We ran LAK + Boltzmann transport with a constant mean free path on Mg3Ni2Ga [Fd-3m] (r2SCAN structure) (remark: not checked against measurements) and found that its transverse orbital magnetoresistance Δρ/ρ (averaged over three axes, with field times mean free path at 100 T nm) is 6.5 %, its transverse orbital magnetoresistance Δρ/ρ (averaged over three axes, with field times mean free path at 1000 T nm) is 92 %, its longitudinal orbital magnetoresistance Δρ/ρ (averaged over three axes, with field times mean free path at 100 T nm) is 4.0 % and its longitudinal orbital magnetoresistance Δρ/ρ (averaged over three axes, with field times mean free path at 1000 T nm) is 38 %.

When bismuth substituting for indium (Bi(In)) in c-In2O3 (energetically preferred configuration in each charge state) is calculated with DD-r2SCAN (remark: its two charges lie on unlike sites or axes; not checked against measurements), the transition level above valence band (+2/+1) is 2.25 eV, the pressure coefficient of the transition level's height above the valence band (+2/+1) is 14 meV/GPa and the pressure coefficient of the transition level's depth below the conduction band (+2/+1) is 22 meV/GPa.

When an O atom (neighbours Ga at 1.87 Å (which has 4 O), In at 2.20 Å (5 O), In at 2.26 Å (3 O), In at 2.43 Å (6 O); 3.08 Å from the defect) at an O vacancy (charge 0; the missing O was bonded to 2 In and 1 Zn; nearest metals In at 1.3 Å, In at 2.2 Å, Zn at 2.8 Å, Ga at 3.2 Å and In at 3.5 Å) in non-crystalline In–Ga–Zn oxide with [In]:[Ga]:[Zn] = 3:1:1 (spectrum broadened by 1 eV, photon energies calibrated using the experimental ZnO peak) is calculated with r2SCAN with half a core hole (remark: such values missed their lab check; a learned potential made the glass; includes a lasting rearrangement of the glass), the onset of the O K-edge absorption (where the cross-section reaches 0.25 Mb) is 531.63 eV, the centroid of the O K-edge absorption (over 528 to 548 eV) is 538.11 eV, the peak energy of the O K-edge absorption (1st of 3 peaks) is 534.2 eV, the peak energy of the O K-edge absorption (2nd of 3 peaks) is 536.3 eV and the peak energy of the O K-edge absorption (3rd of 3 peaks) is 542.2 eV.

We ran rev-vdW-DF2 on r2SCAN+rVV10 geometries on one Hf atom on free-standing graphene with a divacancy whose 4 rim atoms each carry one H (remark: the same calculation in r2SCAN+rVV10 missed its lab check) and found that its energy relative to the free atom (at the transition state for passing through) is -2.18 eV and its energy relative to an adatom on the pristine sheet (at the transition state for passing through) is -0.56 eV.

We ran r2SCAN+rVV10 on rutile TiO2 with 1 Al for Ti and 1 Ta for Ti in 8 formula units (lowest arrangement found, (110) film clamped to the lattice of IrO2, space group Cm, the ideal rutile cell's axes a ≤ b) (remark: not checked against measurements; for one orientation of the dopants; undoped rutile TiO2 comes out much too soft; includes local shifts around the defects) and found that its mean polar displacement of Ti along a is 0.039 Å, its mean polar displacement of Ti along b is 0.039 Å and its mean polar displacement of Ti along c is 0.139 Å.

We ran PBEsol on the band of the bend of SiH bonded to three Si (2 modes per cell) at the reacting site before the step Si-H* + SiMe3(NMe2) → Si-SiMe3* + HNMe2 on H-passivated Si(100)-2×1 surface made up of H–Si–Si–H dimers (A_cell = 1.2 nm²) and found that its harmonic wavenumber (intensity-weighted mean) is 582 cm-1.

We ran r2SCAN on an unsupported (001) film with a thickness of 0.84 nm, made of NiSi [Pnma] (atomic layers: 12, termination: Si on Ni (both surfaces), as-cut outer layer spacing: 0.59 Å, adsorbate: Cl (ordered, top surface), coverage: 5.9 atoms/nm²) (remark: this method missed its lab check on elements' work functions) and found that its work function (mean of the top and bottom faces) is 4.86 eV.

When one HF molecule on free-standing monolayer h-BN with a divacancy is calculated with HSE06-D3(BJ) on r2SCAN+rVV10 geometries (remark: r2SCAN+rVV10 missed its lab check on the few such cases measured; the molecule can also react with the sheet), the adsorption energy (in its physisorption well, negative if bound) is -0.280 eV.

When HF_ads → F_ads + H_ads on the (0001) surface of ruthenium is calculated with rev-vdW-DF2 (remark: not checked against measurements), the reaction energy (each species adsorbed separately) is -0.79 eV.

When AlN (wurtzite), Sc content 25% of cation sites ((0001) film, 0% biaxial strain, one Al36Sc12N48 SQS) is calculated with r2SCAN+rVV10, the mean Bader charge of Al is 2.50 e, the mean Bader charge of Sc is 1.88 e and the mean Bader charge of N is -2.34 e.

We ran ωB97X-D3(BJ) on gaseous RuH2(CO)3 and found that its dipole moment is 1.45 D.

When the gas-phase reaction (CH3)2NNH2 → CH3NNH2 + CH3 is calculated with CCSD(T)//PBE0-D3(BJ) (remark: not checked against measurements), the reaction enthalpy at 298 K is 268.3 kJ/mol.

When an H atom (of a hydroxyl; nearest O at 0.985 and 1.81 Å; its O has Ga at 1.92 Å (which has 4 O), Zn at 2.01 Å (4 O), Zn at 2.18 Å (4 O)) at interstitial H (charge +1; as a hydroxyl; nearest metals Ga at 2.4 Å, Zn at 2.5 Å, Ga at 2.7 Å, Ga at 2.8 Å and Zn at 2.8 Å) in a-GaZnO (Ga:Zn = 2:1) is calculated with HSE06 on r2SCAN geometries (remark: such values missed their lab check, which had only other elements; a learned potential made the glass), the quadrupole coupling C_Q of ²H is 0.234 MHz and the field-gradient asymmetry η is 0.06.

When a freestanding HfO2 membrane with (100) faces and 7 cation layers, derived from the tetragonal P42/nmc polymorph (Miller indices referred to a 3.6 × 3.6 × 5.2 Å cell, clean surface) is calculated with HSE06 on r2SCAN+rVV10 geometries (remark: this method missed its lab check; the k-mesh can miss a band edge), the ionisation energy (from the bulk band edge, mean of both faces) is 6.83 eV.

When the reaction H2(g) + Cl* → H* + HCl(g) (exchange with a surface group; the two bonds swap partners) at a surface C atom at a step's edge on stepped (0001) surface of 4H-SiC (bilayer step height), all other surface sites capped by H (neighbouring C capped by H, 2.62 nm² simulation cell) is calculated with transition-state theory on HSE06-D3(BJ)//r2SCAN+rVV10 (remark: not checked against measurements; other bonds change too), the log10 of the rate of crossing the barrier in s⁻¹ (from the gas at 1 Torr, per free site, 1100 °C) is -4.9, the log10 of the rate of crossing the barrier in s⁻¹ (from the gas at 1 Torr, per free site, 1350 °C) is -3.3 and the log10 of the rate of crossing the barrier in s⁻¹ (from the gas at 1 Torr, per free site, 1600 °C) is -2.1.

When a loss peak (mostly the O-H stretch of weakly hydrogen-bonded OH bonded to Si; the higher in wavenumber of 2 such) in the infrared difference spectrum (after less before, reacting groups only, field normal to the surface, 20 cm-1 line width) of the step Hf-O-H* + ZrCl4 → Hf-O-ZrCl3* + HCl (earlier: HfCl4 binds at O-H and loses Cl as HCl, then H2O replaces the grafted group's Cl with OH, releasing HCl (three times)) on α-cristobalite SiO2(101) surface with 4.9 single silanol groups per nm² (A_cell = 1.6 nm²) is calculated with r2SCAN+rVV10 (remark: such values missed their lab check in r2SCAN+rVV10; the product may have lower forms), the harmonic wavenumber is 3745 cm-1.